Calculations on Cd3STe2 in P3m1 with Stillinger-Weber (force field) yield an atomic volume of 30.7 Å³ per atom.